First-principles data

1. elementary step RuO3* → RuO2* + O* on C-covered Ru(0001) with 3.9 preadsorbed C atoms per nm², surface cell area 1.02 nm²: rev-vdW-DF2 (remark: the search may have missed a lower arrangement of the layer) d_TS(Ru-O), breaking bond 2.33 Å, magnitude of the TS imaginary frequency with the slab atoms held fixed 191 1/cm, q_ads(TS), net Bader charge -0.83 e, change in forward activation energy on including zero-point energy -0.03 eV